Computed values

Ag2PbBeS4 (I-4, No. 82), (102) surface plane by r2SCAN+rVV10 (remark: perhaps lowered by a distortion) → surface energy 0.56 J/m2
Ca5LuGe3 (Imm2, No. 44), (010) surface plane by GGA-PBEsol → surface energy 0.75 J/m2
MnNi3Pt4 (I4/mmm) by r2SCAN meta-GGA → density 15.55 g/cm³, energy above competing phases 16 meV/atom, cohesive energy 5.27 eV/atom, states at Fermi level 0.82 per eV per atom
CsK2Bi2Ta3O12 (R-3m, No. 166) by r2SCAN meta-GGA → volume 19.1 Å³/atom
Pt2SnH2 (I4/mmm, No. 139) by r2SCAN+rVV10 → magnetic moment 0.00 μB/atom
KGd2H2S2 (P6_3/mmc, No. 194), (10-10) surface plane by r2SCAN meta-GGA → work function 2.43 eV
HgAl2SiAs4 (I-4, No. 82) by r2SCAN+rVV10 → binding energy of a hydrogen-like donor 8.5 meV, orbital radius of a hydrogen-like donor 62.5 Å, static permittivity that screens a point charge 13.5
LiZn3InS5 (I-4, No. 82), substitutional phosphorus impurity at the sulfur site by the study of a defect (r2SCAN+rVV10, against HSE06's band edges, with one trapped carrier's self-interaction removed) → defect's formation energy in mid-gap, under the growth that favours it 1.26 eV
La3VO6 (Cmc2_1, No. 36) by HSE06 hybrid DFT (remark: the magnetic order is undecided) → largest atomic moment 1.44 μB, magnetisation 0.15 T, lead of parallel spins over the best other order 0.0 meV per magnetic atom
half-Heusler ScPtSb (F-43m, No. 216), (110) surface plane by the study of a molecule's splitting in DFT (r2SCAN, on a path from the gas that only a learned potential relaxed) (remark: on (110)) → barrier to splitting gaseous H2 in r2SCAN 0 eV
Re3Pt9B4 (P-62m, No. 189) by r2SCAN meta-GGA → density 18.22 g/cm³, energy above competing phases 177 meV/atom, cohesive energy 6.26 eV/atom, states at Fermi level 0.41 per eV per atom
V2WMo2O12 (P2_1/c, No. 14) by r2SCAN+rVV10 → largest atomic moment 1.40 μB, magnetisation 0.00 T, lead of parallel spins over the best other order -2 meV per magnetic atom
LaRuOsSi2 (I-4m2, No. 119) by GGA-PBEsol → bulk modulus 144 GPa
Ir3CuAl4 (Im-3m, No. 229) by r2SCAN meta-GGA → shear modulus 77 GPa, Young's modulus 208 GPa
CsYSc3Ru3Sn (I-4m2, No. 119), (001) surface plane by r2SCAN meta-GGA → surface energy 0.06 J/m2
NaLi2Al3Sb2Te2Br2 (P-4m2, No. 115), tellurium monovacancy by r2SCAN+rVV10, against HSE06's band edges → defect's donor level, below the conduction-band bottom 1.61 eV, defect's acceptor level, above the valence-band top 1.42 eV, defect's deepest level, from the nearer band edge 0.74 eV